Mg2SbAsO6 (space group Cmcm) by DFT-LDA → directionally averaged hole effective mass (harmonic mean) 2.565 m_0
SnCaSe2 (space group R-3m) by mTASK → directionally averaged hole effective mass (harmonic mean) 0.295 m_0
YAgS2 (space group P2/m) by r2SCAN meta-GGA → directionally averaged hole effective mass (harmonic mean) 0.446 m_0
NbTaGa2Ba2O10 (space group P-1) by HLE16 → directionally averaged hole effective mass (harmonic mean) 3.270 m_0
Al4InP3As2 (space group R3m) by DFT-LDA → directionally averaged hole effective mass (harmonic mean) 0.311 m_0
K2Sb2STe2Se (space group P1) by optB86b-vdW → directionally averaged hole effective mass (harmonic mean) 0.934 m_0
ZnCa2H3O3F3 (space group Cm) by DFT (PBEsol) (remark: doubtful) → directionally averaged hole effective mass (harmonic mean) 3.695 m_0
BaLuAgSe3 (space group Cmcm) by GAM → directionally averaged hole effective mass (harmonic mean) 0.448 m_0